We ran transition-state theory on rev-vdW-DF2//r2SCAN+rVV10 on the reaction [C6H6N]* + MoO2Cl2 → Cl* + [C6H6N]MoO2Cl at a full inhibitor layer of aniline (bound by aniline + NH2* → C6H6N* + NH3; 3.8 per nm²) on aminated (001) surface of monoclinic HfO2 with bridging NH2 and OH densities of 3.8 and 3.8 nm⁻², respectively (A = 1.06 nm², P = 10 Pa) (remark: not checked against measurements; an unconfirmed saddle; the slab has a lower form; with estimated vibrations) and found that its log10 of the net rate per site in s⁻¹, ignoring competing reactions (250 °C) is -8.9, its log10 of the net rate per site in s⁻¹, ignoring competing reactions (400 °C) is -7.1 and its log10 of the net rate per site in s⁻¹, ignoring competing reactions (550 °C) is -5.9. We ran transition-state theory on HSE06-D3(BJ)//r2SCAN+rVV10 on the reaction Ru(PhEt)(Et-chd) → Ru(PhEt)* + Et-chd (Ru(PhEt)(Et-chd) = (1-ethyl-1,4-cyclohexadiene)(ethylbenzene)ruthenium) at a full inhibitor layer of butylphosphonic acid (bound by BuPO3H2 + OH* → PC4H10O3* + H2O; 0.7 per nm²) on methylated amorphous SiO2 with 2.8 × 10¹⁴ Si-CH3/cm² and 1.4 × 10¹⁴ OH/cm² (SiOCH model) (A = 1.45 nm², P = 10 Pa) (remark: not checked against measurements; no saddle was found; one patch of a glass that a learned potential made; the products lie above the transition state; the slab may have a lower form; with estimated vibrations) and found that its log10 of the net rate per site in s⁻¹, ignoring competing reactions (150 °C) is -33.7, its log10 of the net rate per site in s⁻¹, ignoring competing reactions (250 °C) is -26.4 and its log10 of the net rate per site in s⁻¹, ignoring competing reactions (350 °C) is -21.5. When the reaction TiI4 → TiI3* + I* at a full inhibitor layer of aniline (bound by aniline → C6H6N* + ½ H2; 4.5 per nm²), less one molecule per cell, on bare (100) face of TiN (A = 1.78 nm², P = 10 Pa) is calculated with transition-state theory on rev-vdW-DF2//r2SCAN+rVV10 (remark: not checked against measurements; from a constrained structure, not a true saddle; its electronic state is in doubt; the product can fall back, so it assumes a further step that takes 1 s; the top may be a constrained point on the way into the layer; with estimated vibrations), the log10 of the net rate per site in s⁻¹, ignoring competing reactions (250 °C) is -7.3, the log10 of the net rate per site in s⁻¹, ignoring competing reactions (400 °C) is -8.7 and the log10 of the net rate per site in s⁻¹, ignoring competing reactions (550 °C) is -9.6. We ran transition-state theory on r2SCAN+rVV10 on the reaction Mo(NtBu)2(NMe2)2 → Mo(NtBu)2(NMe2)* + NMe2* (Mo(NtBu)2(NMe2)2 = bis(tert-butylimido)bis(dimethylamido)molybdenum) at a full inhibitor layer of aniline (bound by aniline → C6H6N* + ½ H2; 2.7 per nm²), less one molecule per cell, on bare W(110) (1.48 nm² cell, gas at 10 Pa) (remark: not checked against measurements; an unconfirmed saddle; the product can fall back, so it assumes a further step that takes 1 s; with estimated vibrations) and found that its log10 of the net rate per site in s⁻¹, ignoring competing reactions (150 °C) is -3.8, its log10 of the net rate per site in s⁻¹, ignoring competing reactions (250 °C) is -5.9 and its log10 of the net rate per site in s⁻¹, ignoring competing reactions (350 °C) is -8.1.